1. beta-Si3N4 in P6_3/m, H–C defect pair (H_i–C_Si), charge -3, atom: N with 1 C at 1.53 Å and 2 Si at 1.69 to 1.74 Å, 1.5 Å from the defect: r2SCAN ΔSCF (remark: such values missed their lab check) N 1s core-level shift relative to the same site in the perfect crystal -1.31 eV, N 1s core-level shift with respect to the site-averaged pristine bulk value -1.61 eV, N 1s initial-state CLS vs. the equivalent site in defect-free bulk -1.15 eV, final-state term of the N 1s CLS (referenced to the equivalent site in the defect-free bulk) -0.16 eV
2. hydroxylated monoclinic HfO2(-111), with 2.3 terminal OH and 2.3 bridging OH per nm², N atom (bonded to 2 C and Zr, and to Hf of the surface; one of 2 alike) of intact adsorbed Zr(NMe2)4, coverage 0.76 per nm²: HSE06 ΔSCF on r2SCAN+rVV10 geometries (remark: not checked against measurements; at best metastable, as a reacted form is lower) N 1s core-level shift relative to N bonded to 2 C and Zr in gas-phase Zr(NMe2)4 -0.04 eV
3. amorphous SiO2 with 4.1 OH per nm², N atom (in C10H31N5Ta; bonded to 2 C and Ta; one of 4 alike) of reacted Ta(NMe2)5 (turned into C10H31N5Ta (with H from the slab, on O)), coverage 0.69 per nm²: r2SCAN ΔSCF on r2SCAN+rVV10 geometries (remark: not checked against measurements; one small patch, and a learned potential made the glass; the surface is metastable, as it has a lower form; other products may be lower) core-level N 1s binding-energy shift (relative to N bonded to 2 C and Ta in gaseous Ta(NMe2)5, the mean over its unlike such atoms) -0.12 eV, initial-state part of the N 1s shift (relative to N bonded to 2 C and Ta in gaseous Ta(NMe2)5, the mean over its unlike such atoms) 0.52 eV, final-state (screening) part of the N 1s shift (relative to N bonded to 2 C and Ta in gaseous Ta(NMe2)5, the mean over its unlike such atoms) -0.64 eV